Computed values

- orthorhombic Cs<sub>2</sub>PdSb<sub>2</sub> (space group Cmcm, No. 63): HSEsol net magnetic moment μ 0.00 μB/atom
- tetragonal Fe<sub>2</sub>OI<sub>2</sub> (space group I4/mmm, No. 139): r²SCAN E<sub>f</sub> -0.71 eV/atom